B4 ZnO; r2SCANh; theoretical Eg^dir: 2.15 eV; density: 5.75 g/cm³; formation energy with respect to competing phases: -995 meV atom⁻¹; vs lab value: band gap 3.37 eV (wurtzite, bulk), density 5.68 g/cm³ (zincite, from specific gravity)
tetragonal Bi2 Ni2 Pr1 [P4/nmm]; r2SCAN; cell volume per atom: 21.8 Å^3/atom
orthorhombic Al4 Fe5 Mn1 [Pmmm]; r2SCAN; largest atom-resolved magnetic moment: 3.49 μB; magnetization: 0.00 T; absolute spin polarisation at the Fermi level: 0.00 %
orthorhombic Ga1 Y1 [Cmcm]; r2SCAN; density: 5.51 g/cm³; E_coh: 4.24 eV atom⁻¹; DOS at EF: 0.533 per eV per atom
Fe2Ni3 [I4/mmm]; r2SCAN+rVV10; cell volume per atom: 10.9 Å^3/atom
cubic In7 Pt3 [Im-3m]; PBEsol; bulk elastic modulus: 105 GPa
Ca4Os6O19 [I23]; r2SCAN; density: 7.17 g/cm³; formation energy with respect to competing phases: 15 meV atom⁻¹; E_coh: 5.61 eV atom⁻¹
triclinic O16 Sr1 Zn1 Zr7 [P1]; r2SCAN0; theoretical Eg^dir: 6.05 eV; density: 5.57 g/cm³; formation energy with respect to competing phases: 72 meV atom⁻¹
HfZnGe2 [P4/nmm], (112) surface; r2SCAN (remark: on (112), N next to Hf, H to Ge and Hf); NH3 dissociation barrier relative to the adsorbed molecule at the r2SCAN level: 1.17 eV; dissociative chemisorption energy of NH3 with fragments on neighbouring sites at the r²SCAN level: -0.90 eV; NH3 dissociation TS energy (r2SCAN): -0.156 eV
AsSe2S [P1]; G0W0 from r2SCAN; theoretical G₀W₀ quasiparticle band gap: 2.39 eV
orthorhombic Al1 K1 Sb4 [Pnma]; r2SCAN+rVV10; shear elastic modulus: 18 GPa; Young's modulus E: 44 GPa
rhombohedral As1 S6 Sb3 [R3m]; G0W0 from r2SCAN; theoretical G₀W₀ quasiparticle band gap: 0.63 eV
tetragonal Ge1 Sm1 Ti1(001) surface [I4/mmm]; r2SCAN; surface energy σ: 0.68 J/m^2
tetragonal ordered Mg0.5Cd0.25Zn0.25O [I-42m]; a fit to the RPA's screening (on r2SCAN's bands); range-separation parameter: 1.35 Å⁻¹
tetragonal Lu2 O7 Si2 [P4_32_12]; DD-r2SCANH with spin-orbit coupling; Eg^dir − Eg (DD-r2SCANH): 0.12 eV
GdFe2SiC [Cmcm], (111) surface; r2SCAN; surface energy σ: 2.03 J/m^2